{"compound": "4Hb-TaS2", "space_group": "P63/mmc", "system": "+1% biaxial strain in the (0001) plane", "method": "rVV10", "density of states within about 0.4 eV of the Fermi level [states/eV per atom]": 0.565, "energy relative to the unstrained cell [meV/atom]": 2.710, "mean in-plane stress, positive in tension [GPa]": 2.147}